According to hybrid DFT (HSE06), a (100)-oriented sodium nickelate surface (Pmmn, orthorhombic) (8.4 Å thick) has an ionization potential of 4.70 eV.
According to DFT (r2SCAN), the (100) surface of LaRh2B2N (I4/mmm) (3.9 Å film) has an ionization potential of 3.96 eV.
At the HISS level, a sheet of SnZnTe2 (remark: doubtful) shows an ionization potential of 6.48 eV.
According to DFT (r2SCAN), the (100) surface of Ba2CrO3F (P4/nmm) (7.9 Å film) has an ionization potential of 2.28 eV.
At the hybrid DFT (HSE06) level, a (100)-oriented Cs2CaCl2I2 surface (I4/mmm, tetragonal) (10.8 Å thick) shows an ionization potential of 6.10 eV.
At the DFT (PBEsol) level, a (100)-oriented scandium tantalate surface (Pmn21, orthorhombic) (7.8 Å thick) shows an ionization potential of 7.45 eV.
At the r2SCAN+rVV10 level, a sheet of ZrSnS2Se2 (C2/m, monoclinic) (3 ML) shows an ionization potential of 6.50 eV.
According to r2SCAN+D3(BJ), a (010)-oriented Mg6S5Se surface (C2/m, monoclinic) (11.1 Å thick) has an ionization potential of 5.29 eV.
At the DFT (r2SCAN) level, a (001)-oriented Fr5HF4 surface (I4/m, tetragonal) (9.2 Å thick) shows an ionization potential of 3.33 eV.
According to r2SCAN+rVV10, the (010) surface of Cs2PbSn2Te4 (C2/m) (8.8 Å film) has an ionization potential of 4.62 eV.
At the DFT (PBEsol) level, a (010)-oriented GeSiO4 surface (Cmmm, orthorhombic) (6.1 Å thick) shows an ionization potential of 8.00 eV.
According to HSE06+D3, a sheet of diindium pentatelluride (C2/m, monoclinic) (4 ML) has an ionization potential of 5.26 eV.
According to DFT (r2SCAN), a (001)-oriented Cs5HBr4 surface (I4/mmm, tetragonal) (17.6 Å thick) has an ionization potential of 3.97 eV.
According to DFT (r2SCAN), the (0001) surface of In2Te (P-3m1) (5.5 Å film) has an ionization potential of 4.43 eV.
At the DFT (r2SCAN) level, a neutral tin-on-sulfur antisite (next to 3 Sn) in a sheet of HfSn2S3Se3 (27 atoms/cell) (remark: doubtful) shows an ionization potential of 5.70 eV.
At the hybrid DFT (HSE06) level, a neutral manganese-on-calcium antisite in a sheet of Ca2MnI6 (36 atoms/cell) shows an ionization potential of 7.02 eV.
At the TASK level, a (001)-oriented CdHgTe2 surface (Pnma, orthorhombic) (18.0 Å thick) shows an ionization potential of 5.05 eV.
At the DFT (r2SCAN) level, a (100)-oriented RbLi2F3 surface (I4/mmm, tetragonal) (3.9 Å thick) shows an ionization potential of 7.25 eV.
According to DFT (PBEsol), a (11-20)-oriented Be2HgZnTe4 surface (P3m1, trigonal) (6.3 Å thick) has an ionization potential of 5.45 eV.
According to DFT (PBEsol), the (010) surface of CsZnAs (C2/m) (6.3 Å film) has an ionization potential of 3.60 eV.
According to hybrid DFT (HSE06), the (001) surface of IrBiTe (P213) (6.5 Å film) has an ionization potential of 4.97 eV.
At the DFT (r2SCAN) level, a (010)-oriented PbCdSnTe3 surface (Imm2, orthorhombic) (12.6 Å thick) shows an ionization potential of 4.32 eV.
According to DFT (r2SCAN), the (100) surface of Cs2GeI4 (I4/mmm) (8.7 Å film) has an ionization potential of 4.88 eV.
At the mTASK level, a (010)-oriented In2SnTeO8 surface (Cmmm, orthorhombic) (10.5 Å thick) shows an ionization potential of 7.47 eV.